DFT results

Compound & Symmetry & Theory & Result \\
\hline
Mg2Mn(PO4)2 & P21/c & r2SCAN+U & mean on site force constant (Mg) 192 N/m; mean on site force constant (Mn) 140 N/m; mean on site force constant (P) 1039 N/m; mean on site force constant (O) 350 N/m \\
B2 ScAg & - & r2SCAN & phonon-limited resistivity at 300 K 20 μΩ cm \\